According to B2GP-PLYP-D3(BJ)//ωB97X-D3(BJ), gaseous (CF3)2CO (name: hexafluoroacetone) (remark: not checked against measurements) has an EA_v of 0.51 eV and a vertical photodetachment energy of the anion of 2.07 eV.
According to ωB97M-V//ωB97X-D3(BJ), gaseous ZrCpCl2 (name: dichloro(cyclopentadienyl)zirconium) (remark: not checked against measurements; spin-contaminated) has an EA_v of 0.70 eV.
According to PBE0-D3(BJ)//ωB97X-D3(BJ), gaseous CuF(NH2) (name: amidofluorocopper) (remark: not checked against measurements; the double hybrid and the other functionals disagree) has an EA_v of 2.02 eV, an adiabatic electron affinity of 2.17 eV and a vertical photodetachment energy of the anion of 2.62 eV.
At the B2GP-PLYP-D3(BJ)//ωB97X-D3(BJ) level, gaseous Mo(OMe)3 (name: trimethoxomolybdenum) (remark: not checked against measurements; spin-contaminated; an electronic state is unsure) shows an EA_v of 0.02 eV.
According to CCSD(T)//ωB97X-D3(BJ), gaseous InHI (name: hydridoiodoindium) (remark: not checked against measurements; probably a little low, as the bonds to iodine come out too short) has an EA_v of 1.77 eV and a vertical photodetachment energy of the anion of 2.61 eV.
According to B2GP-PLYP-D3(BJ)//ωB97X-D3(BJ), gaseous FeCl2(CO)3 (name: tricarbonyldichloroiron) (remark: not checked against measurements; a ground state's spin is unsure; spin-contaminated; an electronic state is unsure) has an EA_v of 0.97 eV.
At the B2GP-PLYP-D3(BJ)//ωB97X-D3(BJ) level, gaseous RuI(CO)2 (name: dicarbonyliodoruthenium) (remark: not checked against measurements; probably a little low, as the bonds to iodine come out too short) shows an EA_v of 2.89 eV and a vertical photodetachment energy of the anion of 3.25 eV.
At the B2GP-PLYP-D3(BJ)//ωB97X-D3(BJ) level, gaseous WO (name: tungsten monoxide) (remark: not checked against measurements; includes a large, rough spin-orbit shift; a ground state's spin is unsure) shows an EA_v of 0.74 eV and an adiabatic electron affinity of 0.84 eV.